Within r²SCAN with independent particles and G0W0's gap, MgCd4Te5 [I-4, no. 82] is found to have a variation of the optical absorption onset with polarisation of 0.00 eV, a high-frequency dielectric constant ε∞ in the independent-particle approximation of 6.30 and an absorption coefficient at 589 nm of 0.00 per μm. wurtzite-stannite copper zinc germanium sulfide was studied in r²SCAN with independent particles and HSE06's gap, where its variation of the optical absorption onset with polarisation equals 0.20 eV, its high-frequency dielectric constant ε∞ in the independent-particle approximation equals 6.96, its theoretical maximum solar cell efficiency for a film 500 nm thick equals 22.9 % and its absorption coefficient at 589 nm equals 2.91 per μm. Experiment gives Cu2ZnGeS4 (phase not stated) an electronic permittivity of 6.3 (Sellmeier extrapolation to infinite wavelength, spectroscopic ellipsometry).